When Hf(NMe2)4 adsorbed on bare Ag(111) (coverage 0.87 per nm², intact) is calculated with r²SCAN+rVV10, the min. d(Hf–Ag), adsorbate Hf to surface Ag is 3.31 Å, the min. d(N–Ag), adsorbate N to surface Ag is 2.55 Å, the maximum adsorption-induced Hf–N bond length change is 0.064 Å and the maximum adsorption-induced C–N bond length change is 0.014 Å.